Simulation summary

- CuAl2 (space group I4/mcm, No. 140), Mg dissolved, rich limits set by the pure elements or spontaneous vacancies, ignoring other compounds: RPBE on r2SCAN geometries (remark: the same calculation in r2SCAN missed its lab check; this route is in doubt) equilibrium Ea for Al-vacancy-assisted diffusion from the ground-state site, Cu-rich 1.55 eV, activation energy for Al-vacancy-mediated diffusion at equilibrium under Al-rich conditions, referenced to the most stable site 1.77 eV
- TiAl3 (space group I4/mmm), dissolved Co, rich limits set by the pure elements or spontaneous vacancies, ignoring other compounds: RPBE on r2SCAN geometries (remark: the same calculation in r2SCAN missed its lab check; this route is in doubt) equilibrium Ea for Al-vacancy-assisted diffusion from the ground-state site, Ti-rich 2.66 eV, activation energy for Al-vacancy-mediated diffusion at equilibrium under Al-rich conditions, referenced to the most stable site 4.27 eV